Al2O3 on GaN(0001), O atom (bonded to 1 H at 0.97 Å and 2 Al at 1.81 to 2.01 Å; bonded to the added H; 2.9 Å into the amorphous Al2O3 from the interface at the Ga face (0001) of GaN) at interstitial H (charge +1; 2.6 Å into the amorphous Al2O3 from the interface at the Ga face (0001) of GaN) in a stack; DFT-HSE06 (remark: one small model of the interface; the glass has partly ordered); ground-state intrinsic atomic orbital (IAO) charge on the oxygen atom -0.74 e
all-amorphous Al2O3-on-In3GaZn2O8 stack, O atom (bonded to 1 H at 0.97 Å and 3 Al at 1.91 to 1.99 Å; bonded to the added H; 4.6 Å into the amorphous Al2O3 from the interface) at interstitial H (charge +1; 3.6 Å into the amorphous Al2O3 from the interface) in a stack; DFT-HSE06 (remark: one small model of the interface; includes a wider rearrangement of the stack); ground-state intrinsic atomic orbital (IAO) charge on the oxygen atom -0.73 e